Calculated properties

Crystal; Case; Theory; Remark; lg(r_net / s⁻¹) per site, competing pathways excluded, T = 150 °C; lg(r_net / s⁻¹) per site, competing pathways excluded, T = 250 °C; lg(r_net / s⁻¹) per site, competing pathways excluded, T = 350 °C; lg(r_net / s⁻¹) per site, competing pathways excluded, T = 450 °C
non-crystalline SiO2 with 4.1 surface OH groups per square nanometer; reaction acetone → C3H6O* (in which the surface's O-Si bond parts), 1.45 nm² surface unit cell, gas-phase pressure of 10 Pa; transition-state theory on r2SCAN+rVV10; "this method missed its lab check on sticking probabilities; one patch of a glass that a learned potential made; the slab has a lower form; with estimated vibrations"; -12.8; -10.6; -9.2; -8.2